DFT results

r2SCAN run on HfTiB3 (Cmcm, #63) finished: bulk modulus = 221 GPa
r2SCAN+rVV10 shifted to the HSE06 gap run on C16H12MnN2O4 (P-1, #2) finished: refractive index at long wavelengths = 1.85, electronic permittivity = 3.41, refractive index at 589 nm = 1.92, birefringence at long wavelengths = 0.487, birefringence at 589 nm = 0.576, onset of direct absorption at 1 per μm = 2.70 eV
r2SCAN run on Sr2Ga3Ge (Fmmm, #69) finished: nearest neighbours (Ga–Ga) = 2.45 Å, nearest neighbours (Ga–Ge) = 2.48 Å, nearest neighbours (Sr–Ge) = 3.39 Å
r2SCAN run on VRu3 (P63/mmc, #194) finished: formation energy = -0.12 eV/atom
r2SCAN shifted to the HSE06 gap run on Li8PuS6 (R-3, #148) finished: refractive index at 589 nm (across c) = 2.33, refractive index at 589 nm (along c) = 2.34
r2SCAN run on RbMgAlH6 (Imma) finished: calculated least direct gap = 3.76 eV
r2SCAN+rVV10 run on TlPaCl6 (R-3, #148) finished: nearest neighbours (Pa–Cl) = 2.55 Å, nearest neighbours (Tl–Cl) = 3.18 Å
r2SCAN+rVV10 run on C6H8CdN6O6 (P21/c, #14) finished: electron mass (along b) = 6.7 m_e, electron mass (at 14° from [101]) = 11 m_e, electron mass (at 21° from c) = 29 m_e